Simulation summary

1. bare m-HfO<sub>2</sub>(-111) surface, ordered monolayer of the carboxylic acid C13H10O2 (R-COOH → RCOO* + H*, R = biphenyl-4-yl, H* on a surface anion), grafting density 4.58 molecules/nm², 2 per simulation cell: optB88-vdW on rev-vdW-DF2 geometries (remark: this kind of calculation missed its lab check; such changes were mostly too negative) ΔΦ (vacuum level shift, no band bending) -2.14 eV
2. the gas-phase reaction Al(iPr-amd)I2 → Al(CH3)I2 + CH3CH(CH3)NC(CH3)NCHCH3, iPr-amd: N,N'-diisopropylacetamidinate: PBE0-D3(BJ) (remark: the same calculation in ωB97M-V missed its lab check on main-group barriers; the saddle lies below the separated products; a bond opens before this saddle, over an unknown barrier) transition-state enthalpy relative to reactants at 298 K, one step 255.1 kJ/mol, entropy of activation at 298 K and 1 bar for a single step -23 J/(mol K)
3. insertion reaction TiF<sub>4</sub> + SiCl<sub>2</sub> → Ti(SiCl<sub>2</sub>F)F<sub>3</sub> in the gas phase: transition-state theory with Eckart tunneling on r2SCAN-D4//ωB97X-D3(BJ) (remark: the same calculation in ωB97M-V missed its lab check on rates; a lower saddle may exist; may be far slower at low pressure) log10 of the high-pressure-limit rate constant (cm³ molecule⁻¹ s⁻¹) at 100 °C -12.8, log10 of the high-pressure-limit rate constant (cm³ molecule⁻¹ s⁻¹) at 200 °C -13.1, log10 of the high-pressure-limit rate constant (cm³ molecule⁻¹ s⁻¹) at 300 °C -13.3, log10 of the high-pressure-limit rate constant (cm³ molecule⁻¹ s⁻¹) at 400 °C -13.3
4. Mo in #229, Ni substituting for Mo at the unstable stacking fault for 1/2[1-11] slip on (110): PBEsol on r2SCAN geometries (remark: not checked against measurements) E<sub>seg</sub> at the site nearest the fault plane, negative for binding -0.777 eV
5. dissociative electron capture by AsH<sub>2</sub>(CF<sub>3</sub>) in the gas phase giving AsH<sub>2</sub> + CF<sub>3</sub>⁻: r2SCAN-D4//ωB97X-D3(BJ) (remark: not checked against measurements) reaction threshold energy from thermochemistry at 0 K 1.02 eV
6. GaN in #186, ordered alloy with Si substituting for 1 of 8 N atoms, wurtzite-type, uncharged Ga<sub>8</sub>N<sub>7</sub>Si cell in space group P3m1, [0001] tensile loading with all other stresses relaxed to zero: GGA-PBEsol true stress at 10.6% elongation 21.0 GPa, true stress at 10.9% elongation 20.1 GPa, true stress at 12.5% elongation 16.2 GPa
7. SiF<sub>4</sub>* -> SiF<sub>3</sub>* + F* on PtSi(011) with Si termination, in the b < a < c setting: rev-vdW-DF2 (remark: not checked against measurements) Δ<sub>r</sub>E for separately adsorbed species -1.10 eV
8. gaseous BMe(OEt), name: ethoxo(methyl)boron: r2SCAN-D4//ωB97X-D3(BJ) (remark: not checked against measurements) IP_vert 7.38 eV, AIE 5.70 eV, electron affinity (adiabatic) -0.03 eV, vertical detachment energy (VDE) of the anion 0.23 eV